With HLE17, we obtain for Ni4PtFe3 (P-1) a density of states within about 0.4 eV of the Fermi level of 0.717 states/eV per atom, a spin polarisation near the Fermi level of -66.69 % and a largest spin moment on one atom of 3.009 μB.

With r2SCAN+rVV10, we obtain for Nb substituting for Fe in FePt3 (P4/mmm) (1 in 8) a density of states within about 0.4 eV of the Fermi level of 0.678 states/eV per atom, a spin polarisation near the Fermi level of -3.18 %, a net spin moment of the cell of 5.265 μB and a largest spin moment on one atom of 3.628 μB.

With HSE06 hybrid DFT, we obtain for a substitutional oxygen impurity at the nitrogen site (O_N) (site 2 of 3) in V2Ti4C3N3 (P3m1) (with 16.7% oxygen) a density of states within about 0.4 eV of the Fermi level of 0.325 states/eV per atom.

Calculations on Ti10BC5Si4 (P2/m) with r2SCAN+D3(BJ)-ATM yield a density of states within about 0.4 eV of the Fermi level of 0.319 states/eV per atom.

Calculations on N substituting for B in Hf4BC3 (Pm-3m) (1 in 4) with GGA-PBEsol yield a density of states within about 0.4 eV of the Fermi level of 0.215 states/eV per atom.

With r2SCAN+SOC, we obtain for a substitutional bromine impurity at the sulfur site (Br_S) in Y4SeS2 (R-3m) (1-in-8 replacement) a density of states within about 0.4 eV of the Fermi level of 0.564 states/eV per atom.

With HSE06 hybrid DFT, we obtain for Ni3CoRh12 (P4/mmm) a density of states within about 0.4 eV of the Fermi level of 0.689 states/eV per atom, a spin polarisation near the Fermi level of -27.56 % and a largest spin moment on one atom of 2.434 μB.

Calculations on Lu6AsS4 (Cmcm) with SOGGA yield a density of states within about 0.4 eV of the Fermi level of 0.515 states/eV per atom.

Calculations on a substitutional oxygen impurity at the carbon site (O_C) (next to 4 Hf and 2 Zr) in Zr2HfC3 (I4/mmm) (1-in-15 replacement) with GGA-PBEsol yield a density of states within about 0.4 eV of the Fermi level of 0.174 states/eV per atom.

Calculations on a neutral vacant copper site (Va_Cu) (next to 6 Au, 4 Cu and 2 Pt) in Cu6Au5Pt (Immm) (simulation box of 36 atoms) with r2SCAN meta-GGA yield a density of states within about 0.4 eV of the Fermi level of 0.257 states/eV per atom.

Calculations on a substitutional cadmium impurity at the gold site (Cd_Au) (next to 7 Al) in Al6Au3Co (P3m1) (1-in-12 replacement) with optB88-vdW yield a density of states within about 0.4 eV of the Fermi level of 0.263 states/eV per atom.

Calculations on a substitutional tantalum impurity at the molybdenum site (Ta_Mo) (site 1 of 2) in VMo2TiS8 (P3m1) (1-in-6 replacement) with rVV10 yield a density of states within about 0.4 eV of the Fermi level of 0.350 states/eV per atom, a spin polarisation near the Fermi level of -13.51 %, a net spin moment of the cell of 2.651 μB and a largest spin moment on one atom of 0.840 μB.